First-principles data

Crystal & Symmetry & Case & Method & Remark & γ$_{surf}$ [J/m²] \\
\hline
MgLa$_{2}$O$_{4}$ & Cmce & (110) face, 5.0 Å thick & WC & doubtful: it includes the strain energy of another functional's geometry & 1.24 \\
β-strontium carbodiimide & - & (11$\bar{2}$0) face, 5.9 Å thick & CHGNet 0.3.0 (machine-learned potential) & - & 0.42 \\
Pd$_{7}$SnGe$_{2}$ & I4/mmm & (100) face, 4.0 Å thick & GGA-PBEsol & - & 1.46 \\
η-Mn3N2 & I4/mmm & (101) surface, 8.2 Å film & HSE & not the ground state; doubtful: it includes the strain energy of another functional's geometry & 1.40 \\
SrMg$_{4}$Ga$_{2}$ & Cmmm & (100) face, 9.0 Å thick & r2SCAN+SOC & doubtful: it includes the strain energy of another functional's geometry & 0.89 \\
V$_{8}$Mo$_{4}$Cr & C2/m & (110) face, 7.6 Å thick & WC & doubtful: it includes the strain energy of another functional's geometry & 3.38 \\
ZrTa$_{2}$NbN$_{4}$ & P$\bar{6}$m2 & (11$\bar{2}$0) face, 7.5 Å thick & SevenNet-l3i5 (machine-learned potential) & - & 1.94 \\
NiAl$_{5}$ & P4/mmm & (110) face, 5.9 Å thick & EAM (force field) & - & 1.19 \\
Ba$_{2}$La$_{4}$As$_{3}$N$_{2}$ & I4/mmm & (101) face, 4.8 Å thick & GGA-PBEsol & - & 0.61 \\
LaGa2Ge2 & P-3m1 & (11-20) surface, 6.6 Å film & LDA & doubtful: it includes the strain energy of another functional's geometry & 0.90 \\
Mg$_{2}$Cd$_{3}$STe$_{4}$ & R3m & (11$\bar{2}$0) face, 8.9 Å thick & rSCAN & doubtful: it includes the strain energy of another functional's geometry & 0.26 \\
Co$_{2}$Pd$_{2}$Ni$_{3}$ & R3m & (11$\bar{2}$0) face, 6.4 Å thick & MACE-MPA-0 (machine-learned potential) & - & 1.90 \\
half-Heusler ZrRuSb & - & (110) face, 11.1 Å thick & HSE & doubtful: it includes the strain energy of another functional's geometry & 1.41 \\
RuPtNi$_{2}$ & P4/mmm & (110) face, 5.6 Å thick & WC & doubtful: it includes the strain energy of another functional's geometry & 2.92 \\
Mn$_{2}$Fe$_{3}$Ni$_{2}$ & C2/m & (100) face, 4.9 Å thick & MEAM (force field) & not the ground state & 1.95 \\
NbIr$_{8}$ & I4/mmm & (110) face, 5.8 Å thick & GGA-PBEsol & - & 3.16 \\